Simulation summary

With SevenNet-0 (machine-learned potential), we obtain for TaAl2 (P6_222) (at a pressure of 10 GPa) a V/N of 15.7 A^3/atom. Calculations on Sr2PdLiN (P4/mmm) with HSE06 yield a ΔHf of -0.50 eV per atom.